Calculated properties

Q: What does OFR2 give for Al2SnGeSe3S (Cm) (remark: doubtful: the cell and its end members may not have kept one structure)?
A: The alloy formation enthalpy from the Fmm2 parent compounds Al<sub>2</sub>Sn<sub>2</sub>Se<sub>3</sub>S and Al<sub>2</sub>Ge<sub>2</sub>Se<sub>3</sub>S is -2.181 meV atom⁻¹.